Simulation summary

Calculations on TiHfPb2O6 (Fm-3m) (+2% biaxial strain in the (001) plane) with r²SCAN yield a D_calc of 9.126 g/cm3, an average nearest-neighbor distance of 2.159 Å, a shortest Ti–X distance (X in the first shell) of 1.930 Å, a distance from Ti to its farthest first-shell neighbor of 2.010 Å and an out-of-plane strain normal to (001) of -1.284 %. Calculations on Ga2NP (P-3m1) with rev-vdW-DF2 yield a D_calc of 5.733 g/cm3, an average nearest-neighbor distance of 2.304 Å, a unit-cell edge length a of 3.124 Å, a c-axis lattice parameter of 6.319 Å and a mean distance d_avg of the 3 nearest atoms from the Ga site of 2.199 Å. Calculations on NbTaSb2 (P1) (Cm order) with GGA-PBEsol yield a D_calc of 10.39 g/cm3 and an average nearest-neighbor distance of 2.772 Å. With GGA-PBE, we obtain for chromium(II) hydride (Fm-3m) (remark: not the ground state) a D_calc of 5.182 g/cm3, an average nearest-neighbor distance of 1.778 Å, a unit-cell edge length a of 4.106 Å and a mean distance d_avg of the 8 nearest atoms from the Cr site of 1.778 Å. Calculations on Al2CuCo (Fm-3m) with GGA-PBE yield a D_calc of 5.866 g/cm3, an average nearest-neighbor distance of 2.531 Å, a unit-cell edge length a of 5.846 Å and a mean distance d_avg of the 8 nearest atoms from the Co site of 2.531 Å. Calculations on barium metastannate (Imma) (started as Pnma) with GGA-PBEsol yield a D_calc of 7.201 g/cm3, an average nearest-neighbor distance of 2.223 Å, a unit-cell edge length a of 5.831 Å, a unit-cell parameter b of 8.245 Å, a c-axis lattice parameter of 5.833 Å and a minimum Sn–neighbor distance d_min of 2.062 Å. As measured, BaSnO3 (Pm-3m) has a density of 7.238 g/cm³. With GGA-PBE, we obtain for AlIn2PSb2 (C2/m) a D_calc of 5.499 g/cm3, an average nearest-neighbor distance of 2.669 Å, a unit-cell edge length a of 6.147 Å, a unit-cell parameter b of 5.877 Å, a c-axis lattice parameter of 17.77 Å and a β (conventional cell) of 92.41 deg. Calculations on ZrSeTe (P3m1) with rev-vdW-DF2 yield a D_calc of 5.973 g/cm3, an average nearest-neighbor distance of 2.763 Å, a unit-cell edge length a of 3.846 Å, a c-axis lattice parameter of 6.462 Å and a mean distance d_avg of the 6 nearest atoms from the Zr site of 2.802 Å. Calculations on VReS4 (P-6m2) with PBE+D3(BJ) yield a D_calc of 6.253 g/cm3, an average nearest-neighbor distance of 2.362 Å, a unit-cell edge length a of 3.132 Å, a c-axis lattice parameter of 11.42 Å and a mean distance d_avg of the 6 nearest atoms from the Re site of 2.394 Å. Calculations on AlSnGe2 (Pmm2) with GGA-PBEsol yield a D_calc of 5.957 g/cm3, an average nearest-neighbor distance of 2.742 Å, a unit-cell edge length a of 4.951 Å, a unit-cell parameter b of 5.471 Å, a c-axis lattice parameter of 2.994 Å and a mean distance d_avg of the 6 nearest atoms from the Al site of 2.841 Å. Calculations on SnZrPb2O6 (Pmm2) with LDA yield a D_calc of 8.702 g/cm3, an average nearest-neighbor distance of 2.114 Å, a unit-cell edge length a of 4.074 Å, a unit-cell parameter b of 8.110 Å, a c-axis lattice parameter of 4.160 Å and a mean distance d_avg of the 5 nearest atoms from the Sn site of 2.030 Å. Calculations on Li3Pd (Pm-3m) with GGA-PBEsol yield a D_calc of 3.715 g/cm3, an average nearest-neighbor distance of 2.719 Å, a unit-cell edge length a of 3.846 Å and a mean distance d_avg of the 12 nearest atoms from the Li site of 2.719 Å. With GGA-PBE, we obtain for VWNbSi6 (I4mm) a D_calc of 6.649 g/cm3, an average nearest-neighbor distance of 2.588 Å, a unit-cell edge length a of 3.217 Å, a c-axis lattice parameter of 23.95 Å and a mean distance d_avg of the 10 nearest atoms from the V site of 2.592 Å. With PBE+D3(BJ), we obtain for CaBiS2F (P4/nmm) a D_calc of 5.222 g/cm3, an average nearest-neighbor distance of 2.510 Å, a unit-cell edge length a of 3.923 Å, a c-axis lattice parameter of 13.73 Å and a mean distance d_avg of the 4 nearest atoms from the Ca site of 2.366 Å. With GGA-PBE, we obtain for ZnZrCSe (P3m1) a D_calc of 5.132 g/cm3, an average nearest-neighbor distance of 2.196 Å, a unit-cell edge length a of 3.792 Å, a c-axis lattice parameter of 6.432 Å and a mean distance d_avg of the 3 nearest atoms from the Zn site of 2.201 Å. With rev-vdW-DF2, we obtain for SnTi2ZrS8 (P2) a D_calc of 3.725 g/cm3, an average nearest-neighbor distance of 2.460 Å, a unit-cell edge length a of 5.745 Å, a unit-cell parameter b of 7.134 Å, a c-axis lattice parameter of 6.116 Å and a β (conventional cell) of 90.38 deg. Calculations on Ge2V2Te5 (P-3m1) with rev-vdW-DF2 yield a D_calc of 6.343 g/cm3, an average nearest-neighbor distance of 2.822 Å, a unit-cell edge length a of 4.036 Å, a c-axis lattice parameter of 16.43 Å and a mean distance d_avg of the 6 nearest atoms from the V site of 2.796 Å. Calculations on C15 V2Ta (+2% uniaxial strain along [001]) with r²SCAN yield a D_calc of 10.45 g/cm3, an average nearest-neighbor distance of 2.637 Å, a shortest Ta–X distance (X in the first shell) of 2.929 Å, a distance from Ta to its farthest first-shell neighbor of 3.080 Å and an avg. transverse strain ε_T of -0.759 %. Calculations on body-centered tetragonal carbon with LDA yield a D_calc of 3.427 g/cm3, an average nearest-neighbor distance of 1.507 Å, a unit-cell edge length a of 4.329 Å, a c-axis lattice parameter of 2.484 Å and a mean distance d_avg of the 4 nearest atoms from the C site of 1.534 Å. When C (lonsdaleite (hexagonal diamond), P63/mmc) is measured, the density is 3.51 g/cm³ (calculated density). With PBE+D3(BJ), we obtain for SnMoW2S8 (P-6m2) a D_calc of 6.303 g/cm3, an average nearest-neighbor distance of 2.449 Å, a unit-cell edge length a of 3.257 Å, a c-axis lattice parameter of 24.06 Å and a mean distance d_avg of the 6 nearest atoms from the Sn site of 2.513 Å. Calculations on Ge3HfF10 (Pmmm) with GGA-PBE yield a D_calc of 5.572 g/cm3, an average nearest-neighbor distance of 2.259 Å, a unit-cell edge length a of 3.695 Å, a unit-cell parameter b of 6.538 Å, a c-axis lattice parameter of 7.234 Å and a mean first-shell distance ⟨R⟩ for the Ge site of 2.586 Å. With GGA-PBEsol, we obtain for B2NP (R3m) a D_calc of 3.175 g/cm3, an average nearest-neighbor distance of 1.684 Å, a unit-cell edge length a of 2.893 Å and a c-axis lattice parameter of 14.42 Å. With GGA-PBE, we obtain for NiCoPt2Si4 (Pm) a D_calc of 9.388 g/cm3, an average nearest-neighbor distance of 2.353 Å, a unit-cell edge length a of 5.356 Å, a unit-cell parameter b of 3.479 Å, a c-axis lattice parameter of 5.886 Å and a β (conventional cell) of 90.14 deg. With GGA-PBE, we obtain for cubic PbTiO3 (Pm-3m) (started as Pmmm) a D_calc of 8.050 g/cm3, an average nearest-neighbor distance of 2.149 Å, a unit-cell edge length a of 3.969 Å and a minimum Pb–neighbor distance d_min of 2.806 Å. When it is measured, a = 3.961 Å (cubic perovskite). When PbTiO3 (P4mm) is measured, the density is 7.9 g/cm³ (single crystal).